Pb1 S1 Sn1 Te1 [P21/m]; evGW@r2SCAN; calculated bandgap: 0.8 eV
SrCdBiF [P4/nmm], +2% uniaxial strain along [110]; DFT-HSE06; calculated bandgap: 0.9 eV
stannite copper magnesium tin selenide; HISS; calculated bandgap: 1.4 eV
Y3Zn2Ga [P4/mmm]; DFT-HSE06; calculated bandgap: 0.0 eV
Al2 Pd9 Sn1 [P-3m1]; DFT-HSE06; calculated bandgap: 0.0 eV
Cu4 S3 Se3 Zr2 [Cm], biaxially strained by -1.5% in the (001) plane; DFT-r2SCAN; calculated bandgap: 0.6 eV
Au1 Si1 Y1 [P-62m]; DFT-PBEsol; calculated bandgap: 0.0 eV
Al2 Ga1 N1 P2 [P3m1], (0001) biaxial strain, ε_∥ = +1%, ε_⊥ = 0; vdW-DF-C09 (remark: doubtful: the gap is so narrow that the bands may be crossed or inverted); calculated bandgap: 0.1 eV